Simulation summary

At the HSE06 level, AgZnGaS3 (C222_1, no. 20) shows a calculated lowest direct bandgap of 2.44 eV. According to HSE06, K2Li2SnTe4 (Fmm2, no. 42) has a calculated lowest direct bandgap of 1.93 eV and a calculated band gap in the presence of spin-orbit coupling of 1.56 eV. According to HSE06, Rb2Pt(CN)4 (P21/c) has a calculated lowest direct bandgap of 4.69 eV and a calculated band gap in the presence of spin-orbit coupling of 4.40 eV. At the HSE06 level, LaBi2O4I (P4/mmm, no. 123) shows a calculated lowest direct bandgap of 2.42 eV and a calculated band gap in the presence of spin-orbit coupling of 1.58 eV. According to HSE06, CuMg2AlSe4 (I-42m, no. 121) has a calculated lowest direct bandgap of 2.71 eV, a calculated band gap in the presence of spin-orbit coupling of 2.67 eV, a calculated density of 3.91 g/cm^3 and an E_hull (compound itself excluded from the hull) of 14 meV/atom. At the HSE06 level, K3VO4 (potassium orthovanadate) (I-42m, no. 121) shows a calculated lowest direct bandgap of 5.26 eV. According to HSE06, Sr2MgTi3O9 (P4/mmm) has a calculated lowest direct bandgap of 3.80 eV. According to HSE06+D3, CsLaCdTe3 (Cmcm, no. 63) has a calculated lowest direct bandgap of 2.39 eV, a calculated band gap in the presence of spin-orbit coupling of 2.00 eV, a calculated density of 5.73 g/cm^3 and an E_hull (compound itself excluded from the hull) of -4 meV/atom. Measurements on CsLaCdTe3 (Cmcm) find a density of 5.404 g/cm³ (orthorhombic, calculated from X-ray cell). At the HSE06 level, γ-germanium nitride shows a calculated lowest direct bandgap of 3.47 eV and a calculated band gap in the presence of spin-orbit coupling of 3.39 eV. According to HSE06+D3, BaAg2GeS4 (I-42m, no. 121) has a calculated lowest direct bandgap of 2.03 eV. According to HSE06, As2Te2S (R-3m, no. 166) has a calculated lowest direct bandgap of 1.09 eV. At the HSE06 level, Ag2SiO3 (silver metasilicate) (P2_12_12_1, no. 19) shows a calculated lowest direct bandgap of 2.02 eV.